First-principles data

a-SiO₂ (4.1 OH/nm²), reaction O-[C4H12NSi]* + Zr(NMe2)4 → O-Zr(NMe2)3* + [C4H12NSi]NMe2 (Zr(NMe2)4 = tetrakis(dimethylamido)zirconium) at a full inhibitor layer of bis(dimethylamino)dimethylsilane (bound by SiMe2(NMe2)2 + H* → SiC4H12N* + C2H7N; 2.1 per nm²), less one molecule per cell,, 1.45 nm² surface unit cell | r2SCAN+rVV10 (remark: one patch of a glass that a learned potential made; the reference layer relaxed to a lower form; the slab has a lower form) | Bader charge of the reacting O atom at the transition state -1.68 e | Bader charge of the reacting Si atom at the transition state 3.06 e | Bader charge of the reacting Zr atom at the transition state 2.36 e | Bader charge of the reacting N atom at the transition state -1.24 e